Calculated properties

Formula & System & Theory & Remark & Lower limit of log10 of the uptake rate on TiN(100) over that on SiO2 at 150 °C & Lower limit of log10 of the uptake rate on TiN(100) over that on SiO2 at 250 °C & Lower limit of log10 of the uptake rate on TiN(100) over that on SiO2 at 350 °C & log10 of the TiN(100)/SiO2 uptake rate ratio, upper limit, at 150 °C & log10 of the TiN(100)/SiO2 uptake rate ratio, upper limit, at 250 °C & log10 of the TiN(100)/SiO2 uptake rate ratio, upper limit, at 350 °C \\
\hline
bare TiN(100) vs. amorphous SiO2 (4.1 OH nm⁻²) & initial uptake of bis(cyclopentadienyl)ruthenium after the inhibitor ethanol (100 Pa; a layer with a one-molecule gap in each cell wherever it stays), precursor pressure of 10 Pa & transition-state theory on r²SCAN+rVV10 (no better than guessing on published processes) & this method missed its lab check on sticking probabilities; first steps on ideal surfaces, not a film's selectivity; one patch of a glass that a learned potential made; the limits are for a further step that takes 1 s or no time; the slab has a lower form; this approach missed its lab check on selectivity; uptake on TiN(100) may be too low & -15.3 & -15.6 & -15.7 & -4.3 & -4.3 & -4.2 \\